Computed values

| Formula | Symmetry | Theory | Bulk modulus [GPa] |
|---|---|---|---|
| Zr6CoSb2 | P-62m | r2SCAN | 122 |
| ZnTeO4 | P2_1/c | r2SCAN+rVV10 | 151 |
| La6Ga11NbO28 | C2 | r2SCAN | 138 |
| SrAg | Pnma | r2SCAN | 30 |
| lithium hexafluorogermanate | P321 | r2SCAN+rVV10 | 55 |
| WRu2 | P2_1/m | r2SCAN+rVV10 | 331 |
| MgAuGa | P-62m | r2SCAN | 88 |
| LaRhIn2 | Cmcm | r2SCAN+rVV10 | 86 |
| InB3O6 | C2 | r2SCAN | 93 |
| CaCdO2 | P4/mmm | r2SCAN | 131 |
| Mg2ZnO3 | P-3m1 | r2SCAN | 175 |
| Hg3In4S | R-3m | r2SCAN+rVV10 | 45 |